[RPBE//rev-vdW-DF2] elementary step N2H4* → NH2NH* + H* on EtCp-covered Ru(0001) (1.3 EtCp nm⁻²), slab cell with a surface area of 1.59 nm² (remark: not checked against measurements): ΔE_rxn (species adsorbed separately) = -0.43 eV